Computed values

With HSE06, we obtain for elpasolite-type Cs₂NaAlF₆ (+1% equibiaxial strain in (001)) a min. optical phonon freq. at Γ (imag. as negative) of 79.66 cm-1.
With r2SCAN+D3(BJ)-ATM, we obtain for ZnTa₂N₄ (space group Fd3̄m) a min. optical phonon freq. at Γ (imag. as negative) of -148.4 cm-1 and an optical birefringence (extraordinary minus ordinary) of 0.000.
With PBEsol, we obtain for Ba₂LaTaO₆ (space group C2/m) a min. optical phonon freq. at Γ (imag. as negative) of 64.79 cm-1.
Calculations on HfRhCuSn (space group F4̄3m) with SevenNet-0 (machine-learned potential) yield a min. optical phonon freq. at Γ (imag. as negative) of 72.97 cm-1.
Calculations on Ca₂V₂O₇ (space group C2/m) with r²SCAN yield a min. optical phonon freq. at Γ (imag. as negative) of 119.4 cm-1, a directionally averaged lattice thermal conductivity κ_L at 300 K of 3.908 W/m·K and a mean phonon thermal conductivity κ_ph at 300 K, excluding phonon-isotope scattering of 3.917 W/m·K.
Calculations on Sn6SiO8 (space group F-43m) (at 7.5 GPa) with r²SCAN yield a min. optical phonon freq. at Γ (imag. as negative) of -90.89 cm-1.
With r²SCAN, we obtain for MgSiF₆ (space group R3̄) a min. optical phonon freq. at Γ (imag. as negative) of 108.8 cm-1, an orientationally averaged electronic relative permittivity ε_r,∞ of 1.891, a zero-frequency electronic refractive index (directional average) of 1.375 and an optical birefringence (extraordinary minus ordinary) of 0.001.
With PBEsol, we obtain for ZnSbSe (space group Pmn21) a min. optical phonon freq. at Γ (imag. as negative) of 34.85 cm-1.
With PBEsol, we obtain for NaAgTe (space group F4̄3m) a min. optical phonon freq. at Γ (imag. as negative) of 74.34 cm-1.
With PET-OMat-S (machine-learned potential), we obtain for CaBeSbH (space group P3m1) a min. optical phonon freq. at Γ (imag. as negative) of 147.2 cm-1.
With PBEsol+SOC, we obtain for Sr₂MgZn (space group P4/mmm) (+3.38% [100]/[001] shear strain) a min. optical phonon freq. at Γ (imag. as negative) of 78.67 cm-1.
Calculations on Mn5Ir (space group C2/m) with MACE-MPA-0 (machine-learned potential) (remark: not the ground state) yield a min. optical phonon freq. at Γ (imag. as negative) of 70.41 cm-1.
Calculations on Al5P3Sb2 (space group R3m) (-4.5% biaxial strain in the (10-10) plane, other dimensions held) with PET-OMat-S (machine-learned potential) yield a min. optical phonon freq. at Γ (imag. as negative) of 21.62 cm-1.
With r²SCAN, we obtain for NaAgS (space group Cmme) a min. optical phonon freq. at Γ (imag. as negative) of 44.83 cm-1.
Calculations on HgScAu2Si2 (space group P-6m2) (+4.5% biaxial strain in the (0001) plane) with PBEsol yield a min. optical phonon freq. at Γ (imag. as negative) of 54.84 cm-1.
Calculations on Au₅Ag (space group Cmmm) (uniaxial [010] strain of -0.5%) with PBEsol yield a min. optical phonon freq. at Γ (imag. as negative) of 69.03 cm-1.
Calculations on Lu₂HfN₃ (space group P3̄m1) with HSE06 yield a min. optical phonon freq. at Γ (imag. as negative) of 101.9 cm-1.
With PBEsol, we obtain for AuGaSnS₄ (space group I4̄) a min. optical phonon freq. at Γ (imag. as negative) of 25.66 cm-1.
With PET-OMat-S (machine-learned potential), we obtain for PtAl₇ (space group C2/m) a min. optical phonon freq. at Γ (imag. as negative) of 62.04 cm-1.
Calculations on CdGa2Se4 (space group P-42m) (on the lattice of ZnGa2Se4) with LDA yield a min. optical phonon freq. at Γ (imag. as negative) of 57.81 cm-1.
With SevenNet-l3i5 (machine-learned potential), we obtain for SrIrO₆I (space group P312) a min. optical phonon freq. at Γ (imag. as negative) of -113.3 cm-1.
With GFN1-xTB (tight binding), we obtain for CV₂ (space group P3̄m1) (uniaxial [0001] strain of +2%) a min. optical phonon freq. at Γ (imag. as negative) of 146.3 cm-1.
With MACE-MPA-0 (machine-learned potential), we obtain for Pt4AlGa3Ge4 (space group P-43m) a min. optical phonon freq. at Γ (imag. as negative) of 66.71 cm-1.
Calculations on BaCd₂O₃ (space group P3̄m1) with PBEsol yield a min. optical phonon freq. at Γ (imag. as negative) of 65.25 cm-1 and a κ_L along the c axis at 300 K of 2.675 W/m·K.